* hexagonal VS (P6₃/mmc): r²SCAN largest site-resolved magnetic moment 2.22 μB, μ_0M 0.00 T, energy change from FM to the most stable non-FM ordering -353 meV per magnetic atom
* CaMnSnO4 (Pmc21): r2SCAN+U largest site-resolved magnetic moment 4.21 μB, μ_0M 0.00 T, energy change from FM to the most stable non-FM ordering -15 meV per magnetic atom
* KV2I6 (P-31m): r²SCAN (remark: the magnetic order is undecided) largest site-resolved magnetic moment 2.36 μB, μ_0M 0.16 T, magnitude of the spin polarization at the Fermi level 100 %, energy change from FM to the most stable non-FM ordering 0.0 meV per magnetic atom
* monoclinic FePO₄·H₂O (C2/c): r2SCAN+U largest site-resolved magnetic moment 3.99 μB, μ_0M 0.00 T, energy change from FM to the most stable non-FM ordering -22 meV per magnetic atom
* γ-CuMoO₄ (P1̄): r2SCAN+U (remark: the magnetic order is undecided) largest site-resolved magnetic moment 0.73 μB, μ_0M 0.00 T, energy change from FM to the most stable non-FM ordering -18 meV per magnetic atom
* cubic Sr₃Ti₅O₁₂ (Ia3̄d): r2SCAN+U (remark: the magnetic order is undecided) largest site-resolved magnetic moment 0.69 μB, μ_0M 0.00 T, energy change from FM to the most stable non-FM ordering 0.0 meV per magnetic atom
* orthorhombic Sc₇Ge₂Te₂ (Imm2): r2SCAN+rVV10 largest site-resolved magnetic moment 0.40 μB, μ_0M 0.00 T, magnitude of the spin polarization at the Fermi level 0.00 %, energy change from FM to the most stable non-FM ordering -8 meV per magnetic atom
* CsCr2Te4 (P2/m): r²SCAN (remark: the magnetic order is undecided) largest site-resolved magnetic moment 3.11 μB, μ_0M 0.26 T, magnitude of the spin polarization at the Fermi level 39 %, energy change from FM to the most stable non-FM ordering 0.0 meV per magnetic atom